{"compound": "MnCO3", "space_group": "P2/c", "method": "r2SCAN+U", "elastic stiffness C44 [GPa]": 27.4, "elastic stiffness C55 [GPa]": 41.5, "elastic stiffness C66 [GPa]": 56.6, "elastic stiffness C15 [GPa]": 14.1, "elastic stiffness C25 [GPa]": 4.8, "elastic stiffness C35 [GPa]": 27.4}
{"compound": "tetragonal LaBiCu2O2Se2", "space_group": "P4mm", "method": "r²SCAN", "elastic stiffness C11 [GPa]": 160, "elastic stiffness C12 [GPa]": 51.9, "elastic stiffness C13 [GPa]": 56.7, "elastic stiffness C33 [GPa]": 99.9, "elastic stiffness C44 [GPa]": 16.7, "elastic stiffness C66 [GPa]": 39.8}
{"compound": "tetragonal MgZrZn", "space_group": "I4mm", "method": "r²SCAN", "elastic stiffness C11 [GPa]": 107, "elastic stiffness C12 [GPa]": 63.4, "elastic stiffness C13 [GPa]": 52.0, "elastic stiffness C33 [GPa]": 109, "elastic stiffness C44 [GPa]": 71.8, "elastic stiffness C66 [GPa]": 46.2}
{"compound": "hexagonal Zr3Ni2PdAl3", "space_group": "P-62m", "method": "r²SCAN", "elastic stiffness C11 [GPa]": 231, "elastic stiffness C12 [GPa]": 79.3, "elastic stiffness C13 [GPa]": 133, "elastic stiffness C33 [GPa]": 167, "elastic stiffness C44 [GPa]": 95.8}